Crystal & Space group & System & Method & Result & lab value \\
\hline
RuTa8 & I4/mmm, No. 139 & - & r2SCAN meta-GGA & ρ 16.38 g/cm³; decomposition energy (negative if stable) 8 meV/atom; E_coh per atom 7.92 eV per atom; density of states at the Fermi level 0.93 per eV per atom & - \\
RbCuTe3 & P21/c & - & r2SCAN+rVV10 & ρ 5.20 g/cm³; decomposition energy (negative if stable) 97 meV/atom; E_coh per atom 2.88 eV per atom & - \\
O88SnSr7Ta32 & P312, No. 149 & - & r2SCAN meta-GGA & ρ 7.85 g/cm³; decomposition energy (negative if stable) 2 meV/atom; E_coh per atom 7.24 eV per atom & - \\
lanthanum copper oxytelluride & P4/nmm, No. 129 & - & r2SCAN meta-GGA & ρ 7.03 g/cm³; decomposition energy (negative if stable) 9 meV/atom; E_coh per atom 5.32 eV per atom & - \\
Hf2N4Ta & Fd-3m, No. 227 & - & r2SCAN meta-GGA & ρ 11.08 g/cm³; decomposition energy (negative if stable) 104 meV/atom; E_coh per atom 7.27 eV per atom; density of states at the Fermi level 0.39 per eV per atom & - \\
Ba9Ge4O & I4/m, No. 87 & - & r2SCAN+rVV10 & ρ 5.15 g/cm³; decomposition energy (negative if stable) 30 meV/atom; E_coh per atom 3.75 eV per atom & - \\
MgSc2Te4 & R-3m & - & r2SCAN+rVV10 & ρ 5.11 g/cm³; E_coh per atom 4.14 eV per atom & - \\
CaP2Tl2 & P63/mmc, No. 194 & - & HSE06 hybrid DFT & ρ 6.53 g/cm³; decomposition energy (negative if stable) 131 meV/atom & - \\
Tc3Th5 & P63/mcm, No. 193 & - & r2SCAN+rVV10 & ρ 12.16 g/cm³; decomposition energy (negative if stable) 5 meV/atom; E_coh per atom 6.62 eV per atom; density of states at the Fermi level 0.88 per eV per atom & - \\
Bi2NiO6 & P42/mnm, No. 136 & - & r2SCAN+rVV10 & ρ 8.51 g/cm³; decomposition energy (negative if stable) 57 meV/atom; E_coh per atom 4.05 eV per atom & - \\
Na3InS3 & C2/c & - & r2SCAN+rVV10 & ρ 2.70 g/cm³; decomposition energy (negative if stable) 17 meV/atom; E_coh per atom 3.36 eV per atom & - \\
AsCoGe & Pmn21, No. 31 & - & r2SCAN meta-GGA & ρ 7.60 g/cm³; decomposition energy (negative if stable) 69 meV/atom; E_coh per atom 3.92 eV per atom; density of states at the Fermi level 0.30 per eV per atom & - \\
IrLaZr & P4/nmm, No. 129 & - & r2SCAN meta-GGA & ρ 9.40 g/cm³; decomposition energy (negative if stable) -31 meV/atom; E_coh per atom 6.34 eV per atom; density of states at the Fermi level 1.10 per eV per atom & - \\
Rh8Ti & I4/mmm, No. 139 & - & r2SCAN meta-GGA & ρ 11.60 g/cm³; decomposition energy (negative if stable) 41 meV/atom; E_coh per atom 5.63 eV per atom; density of states at the Fermi level 1.06 per eV per atom & - \\
gallium(II) oxide & Imm2, No. 44 & - & r2SCAN meta-GGA & ρ 4.64 g/cm³; decomposition energy (negative if stable) 37 meV/atom; E_coh per atom 4.54 eV per atom & - \\
Ca7InO16V8 & C2, No. 5 & - & HSE06 hybrid DFT & ρ 4.68 g/cm³; decomposition energy (negative if stable) 118 meV/atom & - \\
BiLiS2 & R-3m, No. 166 & - & r2SCAN+rVV10 & ρ 5.49 g/cm³; decomposition energy (negative if stable) -9 meV/atom; E_coh per atom 3.45 eV per atom & - \\
KLi2BO3 & Pmmn & - & r2SCAN meta-GGA & ρ 2.26 g/cm³; decomposition energy (negative if stable) 14 meV/atom; E_coh per atom 4.99 eV per atom & KLi2BO3 (Pnma): density = 2.2 g/cm³ (single crystal, directly measured density) \\
Cu4InSn & F-43m, No. 216 & no spin & r2SCAN meta-GGA & ρ 9.02 g/cm³; E_coh per atom 3.50 eV per atom; density of states at the Fermi level 0.222 per eV per atom & - \\
Fe3Si2Tm & P6/mmm, No. 191 & - & r2SCAN meta-GGA & ρ 7.76 g/cm³; decomposition energy (negative if stable) 4 meV/atom; density of states at the Fermi level 0.19 per eV per atom & - \\
xenotime-type scandium orthoarsenate & - & - & r2SCAN meta-GGA & ρ 4.41 g/cm³; decomposition energy (negative if stable) -117 meV/atom; E_coh per atom 5.51 eV per atom & - \\
diphosphorus triselenide & P21/c, No. 14 & - & r2SCAN+rVV10 & ρ 3.93 g/cm³; decomposition energy (negative if stable) -2 meV/atom; E_coh per atom 3.11 eV per atom & - \\
Pr5CoSb2 & Pnma & - & r2SCAN+rVV10 & ρ 7.08 g/cm³; decomposition energy (negative if stable) -4 meV/atom; density of states at the Fermi level 0.54 per eV per atom & - \\
NaSn3Te4 & Cmmm, No. 65 & - & r2SCAN+rVV10 & ρ 6.01 g/cm³; decomposition energy (negative if stable) 10 meV/atom; E_coh per atom 3.13 eV per atom; density of states at the Fermi level 0.43 per eV per atom & - \\
N4Zr5 & I4/m, No. 87 & - & r2SCAN meta-GGA & ρ 7.02 g/cm³; decomposition energy (negative if stable) 5 meV/atom; E_coh per atom 7.05 eV per atom; density of states at the Fermi level 0.52 per eV per atom & - \\
Ge2LaRh & Cmcm, No. 63 & - & r2SCAN meta-GGA & ρ 7.76 g/cm³; decomposition energy (negative if stable) -13 meV/atom; E_coh per atom 5.21 eV per atom; density of states at the Fermi level 0.44 per eV per atom & - \\
Ag2In3K & Cmcm, No. 63 & - & r2SCAN meta-GGA & ρ 6.34 g/cm³; decomposition energy (negative if stable) 22 meV/atom; E_coh per atom 2.45 eV per atom; density of states at the Fermi level 0.42 per eV per atom & - \\
DyMo6Se8 & R-3, No. 148 & - & r2SCAN meta-GGA & ρ 7.38 g/cm³; decomposition energy (negative if stable) 14 meV/atom; density of states at the Fermi level 0.51 per eV per atom & - \\
MoN4Sc3 & P2/c, No. 13 & - & r2SCAN+rVV10 & ρ 5.50 g/cm³; decomposition energy (negative if stable) -10 meV/atom; E_coh per atom 6.58 eV per atom & - \\
full-Heusler GaNbNi2 & - & - & r2SCAN meta-GGA & ρ 8.90 g/cm³; decomposition energy (negative if stable) 44 meV/atom; E_coh per atom 4.98 eV per atom; density of states at the Fermi level 0.52 per eV per atom & - \\
LiMgPtSb & F-43m, No. 216 & - & r2SCAN+rVV10 & ρ 8.58 g/cm³; decomposition energy (negative if stable) 124 meV/atom; E_coh per atom 3.73 eV per atom; density of states at the Fermi level 0.08 per eV per atom & - \\
CsLaP2S6 & P21/c & - & r2SCAN meta-GGA & ρ 3.23 g/cm³; decomposition energy (negative if stable) -22 meV/atom; E_coh per atom 4.12 eV per atom & - \\